Computed values

| crystal | space group | system | theory | calculated energy band gap [eV] |
|---|---|---|---|---|
| SnGe9Si6 | P3m1 | +2.4% biaxial strain in the (0001) plane | DFT (PBE) | 0.00 |